Simulation summary

According to HSE06-D3(BJ)//r2SCAN+rVV10, a neutral Pb atom on Ge's site in Cl/Ge(001)-(2×1) (1.28 nm² cell) (remark: r2SCAN+rVV10 missed its lab check) has a segregation energy to the 6th atomic layer from the 9th (negative = energetically favored) of -0.01 eV.